Calculated properties

NaAlO2 (sodium aluminate) (No. 194)
functional: SCAN
volume: 11.1 Å³ per atom

CdN2F2 (No. 12)
functional: r²SCAN+D3(BJ)
lattice constant a: 6.138 Å
lattice constant b: 3.543 Å
lattice constant c: 7.305 Å
density: 3.739 g/cm³
mean distance to the nearest neighbour: 1.788 Å
mean distance from Cd to its 6 nearest neighbours: 2.252 Å

Hf3NbCN3 (No. 47)
functional: AM05
density of states within about 0.2 eV of the Fermi level: 0.305 states/eV per atom

Ba2Rh2Zn (No. 166), -2.4% isotropic strain within the (0001) plane
functional: PET-OMat-S (machine-learned potential)
volume: 32.8 Å³ per atom

WAl2 (No. 63)
functional: HSE
lowest optical phonon at the zone centre (negative if imaginary): 128.5 cm⁻¹

In2GaAsBi2 (No. 8)
functional: SCAN
calculated band gap: 0.00 eV

HfRu2Sb2 (No. 139)
functional: GGA-PBEsol
density of states within about 0.2 eV of the Fermi level: 0.472 states/eV per atom

KBaTa2O6 (No. 225)
functional: PBEsol+SOC
density of states within about 0.2 eV of the Fermi level: 0.162 states/eV per atom

PdPt2Bi2 (No. 166), +1% isotropic strain within the (0001) plane
functional: r²SCAN
calculated band gap: 0.00 eV

ordered AlP0.8As0.2 (No. 119), pressure: 4 GPa
functional: HSE
calculated band gap: 2.12 eV

Rb2LiIrI6 (P-3m1), at 4 GPa
functional: HSE
calculated band gap: 2.16 eV

Sr2ZnO2Br2 (C2/m), +1% biaxial strain in the (100) plane
functional: r²SCAN
energy relative to the unstrained cell: 0.875 meV/atom
mean in-plane stress, positive in tension: 0.626 GPa

ScZr3N4 (No. 65)
functional: HSE
volume: 11.7 Å³ per atom

Au2AgZn (No. 166)
functional: GGA-PBEsol
lowest optical phonon at the zone centre (negative if imaginary): 43.11 cm⁻¹
resistivity from phonons at 300 K (in the basal plane): 5.861 μΩ cm
resistivity from phonons at 300 K (along c): 4.535 μΩ cm
electron-phonon coupling constant λ: 0.298
electrons' mean free path at 300 K: 19.40 nm

Ge3Sn3S2Se4 (No. 164)
functional: PET-OMAD-S (machine-learned potential)
formation energy: -0.33 eV per atom

TaSi3C4 (No. 160)
functional: HSE
formation energy: -0.09 eV per atom

Sr2SnO4 (strontium orthostannate) (No. 64), pressure: 2.5 GPa
functional: SCAN+rVV10
volume: 14.5 Å³ per atom

SrRhF6 (No. 148), lattice fixed to that of CaRhF6
functional: r²SCAN
mean distance to the nearest neighbour: 1.977 Å
mean distance from the Sr site to its 6 nearest neighbours: 2.436 Å

LaYLuF3Br6 (No. 8)
functional: r²SCAN+D3(BJ)-ATM
highest zone-centre vibration of the computed cell: 499.2 cm⁻¹
energy of mixing from YLu2F3Br6 and La2YF3Br6 in the C2/m structure: 1.318 meV/atom

ZrGe (Cmcm), -3% biaxial strain in the (001) plane
functional: HSE
remark: without LO-TO splitting
highest zone-center phonon: 272 cm⁻¹

BeZnSe2 (P-4m2)
functional: DFT-LDA
mean electronic relative permittivity: 6.704
long-wavelength refractive index (mean over directions): 2.589
birefringence (extraordinary less ordinary index): 0.017

Mg2PAt (No. 122)
functional: r²SCAN
lowest optical phonon at the zone centre (negative if imaginary): 49.21 cm⁻¹
mean electronic relative permittivity: 5.189
long-wavelength refractive index (mean over directions): 2.278
birefringence (extraordinary less ordinary index): -0.045

RbSbF6 (rubidium hexafluoroantimonate) (No. 225)
functional: r²SCAN
calculated smallest direct gap: 6.507 eV

MgRhCuSn (No. 216)
functional: BEEF-vdW
volume: 16.5 Å³ per atom

Cu2ZnCl4 (No. 121)
functional: PET-OMat-S (machine-learned potential)
shear modulus (Hill average): 9.78 GPa
Young's modulus (Hill average): 25.60 GPa
elastic constant C11: 28.65 GPa
elastic constant C12: 16.52 GPa
elastic constant C13: 19.86 GPa
elastic constant C33: 33.25 GPa

Cu2ZnSiSTe3 (No. 8)
functional: HISS
elastic Debye temperature: 272.2 K

Mg6Pd2Al (No. 164)
functional: PET-MAD-S 1.6 (machine-learned potential)
formation energy: -0.30 eV per atom

CdAl2SeTe3 (No. 1), lattice fixed to that of ZnAl2SeTe3
functional: MACE-MPA-0 (machine-learned potential)
lowest optical phonon at the zone centre (negative if imaginary): 52.51 cm⁻¹

ordered Ba0.5Sr0.5In0.25Ga0.75Al (No. 107)
functional: HSE
formation energy: -0.41 eV per atom

CsClF6 (No. 148)
functional: GGA-PBEsol
remark: doubtful
hole mass (harmonic mean over directions): 4.214 m_e

cubic indium germanate
functional: r²SCAN+D3(BJ)-ATM
highest zone-centre vibration of the computed cell: 823.7 cm⁻¹

HfTi2SiC4 (No. 156)
functional: optB88-vdW
hole mass (harmonic mean over directions): 1.225 m_e